DFT results

## Mg1 S1 Sc3 in Pm-3m
r²SCAN results
reflectivity (450 nm): 44 %
reflectivity (550 nm): 53 %
reflectivity (633 nm): 50 %
reflectivity (650 nm): 50 %

## Li3Rh2Zn in Fddd
r²SCAN results
Re(ε) at 633 nm: 3.8
imaginary part of the dielectric function at 633 nm: 21

## As4 Ba3 In2 O16 in P21/c
r²SCAN results
splitting of the top two valence bands: 0.00 eV

## C16H18N2O in P-1
r2SCAN+rVV10 results
E_f: -0.10 eV atom⁻¹

## C18H15ClO4 in P21
r2SCAN+rVV10 results
C–H nearest-neighbor distance: 1.08 angstrom
C–O nearest-neighbor distance: 1.21 angstrom
minimum C–C interatomic distance: 1.38 angstrom
C–Cl nearest-neighbor distance: 1.73 angstrom

## Ag1 Cr1 Se2 in P-3m1
r2SCAN shifted to the HSE06 gap results
refractive index perpendicular to the c axis at 589 nm: 3.75
c-axis refractive index at 589 nm: 3.81

## Bi1 Co1 Sb1 in Pmn21
r²SCAN results
average partial charge on cobalt by Bader partitioning: -0.19 e
average partial charge on bismuth by Bader partitioning: 0.12 e
average partial charge on antimony by Bader partitioning: 0.07 e

## CaAg4Al8 in I4/mmm
r²SCAN results
Re(ε) at 633 nm: -9.2
imaginary part of the dielectric function at 633 nm: 38

## K2CeHgS4 in P2/m
r2SCAN+rVV10 results
electron m* (∥ b): 14 m0

## La2Ni4Sb3As in P-4m2
r²SCAN results
ħω_p (intraband, unscreened): 3.56 eV
minimum unscreened plasma energy over polarizations: 2.60 eV
lowest plasmon energy: 15.18 eV
solar energy absorption of an opaque layer: 47 %
luminous transmittance T_lum for a 10 nm thin film: 29 %
width of the photon-energy range with hyperbolic dispersion: 0.00 eV

## F8 Pd2 Ru1 in C2/m
r²SCAN results
m_e*: 34.00 m0

## LuSb2O4I in P4/mmm
r2SCAN shifted to the HSE06 gap + SOC results
theoretical absorption onset relative to the band gap: 0.53 eV
photon energy at which the direct absorption coefficient reaches 10 μm⁻¹: 2.60 eV
α_dir(589 nm): 2.1 per μm
ideal solar conversion efficiency of a 0.5 micron thick PV cell without phonon-assisted absorption: 16.8 %

## C1 La2 Ru1 in Immm
r2SCAN+rVV10 results
DOS(E_F): 0.72 per eV per atom

## Y2NiAu3Al4 in P-4m2
r²SCAN results
average partial charge on yttrium by Bader partitioning: 1.78 e
average partial charge on nickel by Bader partitioning: -1.26 e
average partial charge on gold by Bader partitioning: -2.94 e
average partial charge on aluminum by Bader partitioning: 1.63 e

## Ni2 Sc3 Zr1 in Pmc21
r²SCAN results
elastic constant C44: 12.5 GPa
elastic constant C55: 44.1 GPa
elastic constant C66: 44.9 GPa

## Ba2 Nb1 O6 Zn1 in Fm-3m
r²SCAN results
Nb–O nearest-neighbor distance: 1.99 angstrom
Zn–O nearest-neighbor distance: 2.09 angstrom
Ba–O nearest-neighbor distance: 2.88 angstrom

## Ag1 Ce3 Ge1 S7 in P63
r²SCAN results
EFG V_zz (Ag): 16.0 ×10²¹ V/m²
η_Q(Ag): 0.00
EFG V_zz (Ge): -2.24 ×10²¹ V/m²
η_Q(Ge): 0.00
magnitude of C_Q(Ge): 10.6 MHz
max. NQR freq. (Ge): 1.77 MHz

## K4EuGe2Se6 in C2
r2SCAN+rVV10 results
energy separation to the next valence band of the same spin: 0.00 eV
energy spacing ΔE between the α- and β-spin valence-band tops: 2.07 eV

## Al1 C1 F5 O3 Sr2 in P21/c
r²SCAN results
n(Al 3p) per atom summed over filled states: 0.5
occupied Al 3p band center relative to the valence band maximum: -5.04 eV
n(C 2p) per atom summed over filled states: 1.4
occupied C 2p band center relative to the valence band maximum: -5.69 eV
n(O 2p) per atom summed over filled states: 4.9
occupied O 2p band center relative to the valence band maximum: -2.82 eV

## double perovskite Ba2CdReO6
r2SCAN shifted to the HSE06 gap results
refractive index n (λ → ∞): 2.88
clamped-ion dielectric permittivity ε(∞): 8.28
photon energy at which the direct absorption coefficient reaches 1 μm⁻¹: 1.41 eV
theoretical absorption onset relative to the band gap: 0.03 eV
photon energy at which the direct absorption coefficient reaches 10 μm⁻¹: 1.41 eV
ideal solar conversion efficiency of a 0.5 micron thick PV cell without phonon-assisted absorption: 20.0 %

## As1 Cl6 Rb1 in F-43m
r2SCAN+rVV10 results
average partial charge on rubidium by Bader partitioning: 0.88 e
average partial charge on arsenic by Bader partitioning: 1.87 e
average partial charge on chlorine by Bader partitioning: -0.46 e

## Cu3 O16 P4 Pb3 in C2/c
r²SCAN results
modulus of rigidity: 31.7 GPa
Young's modulus of elasticity: 82.4 GPa
Poisson ratio (ν): 0.30
density ρ: 5.62 g/cm³
inverse volume compressibility: 66.8 GPa
A^U: 0.46

## Ga3 Si2 Y2 in C2/m
r²SCAN results
DOS(E_F): 0.25 per eV per atom

## Hf2Rh2In in P4/mbm
r²SCAN results
remark: metallic, and in good metals electrons carry most of the heat
bulk/shear modulus ratio: 2.71
longitudinal elastic wave velocity (v_l): 4.42 km/s
transverse acoustic velocity: 2.20 km/s
average sound velocity: 2.47 km/s
Debye temp.: 278 K
lower limit of lattice thermal conductivity: 0.71 W/(m·K)

## VFeRh4Zn2 in P4/mmm
r²SCAN results
Im ε_inter at ħω = 3 eV: 24
Im ε_inter at ħω = 5 eV: 7.0

## Na2CaMgSb2 in Pmc21
HSE06 results
theoretical bandgap energy: 1.48 eV

## Co1 Ta2 V3 in R-3m
r²SCAN results
saturation magnetisation μ_0M_s: 0.21 T
spin polarization at the Fermi level: 36 %

## Cl6 Cs1 In1 Mn2 in C2/c
r2SCAN+U+rVV10 results
n(Cs 5p) per atom summed over filled states: 6.0
occupied Cs 5p band center relative to the valence band maximum: -7.67 eV
n(Mn 3d) per atom summed over filled states: 5.2
occupied Mn 3d band center relative to the valence band maximum: -3.58 eV
n(In 5s) per atom summed over filled states: 1.9
occupied In 5s band center relative to the valence band maximum: -2.04 eV

## Ir5In2Sn5 in I4mm, 119Sn Mössbauer spectrum
r²SCAN results
⟨δ⟩ relative to CaSnO3 or SnO2: 1.68 mm/s

## Cu1 Mn1 Sb2 in P-3m1
r²SCAN results
EFG V_zz (Mn): -0.90 ×10²¹ V/m²
η_Q(Mn): 0.00
magnitude of C_Q(Mn): 7.21 MHz
max. NQR freq. (Mn): 2.16 MHz
EFG V_zz (Cu): -1.74 ×10²¹ V/m²
η_Q(Cu): 0.00

## Br1 C7 F4 N1 in Pna21
r2SCAN+rVV10 results
energy above hull (E_hull): 343 meV/atom
energy of cohesion: 5.35 eV atom⁻¹
density ρ: 2.40 g/cm³

## Al11 Ni4 in P-1
r²SCAN results
n(Ni 3d) per atom summed over filled states: 8.9
occupied Ni 3d band center relative to the Fermi level: -2.86 eV
n(Al 3p) per atom summed over filled states: 2.2
occupied Al 3p band center relative to the Fermi level: -4.71 eV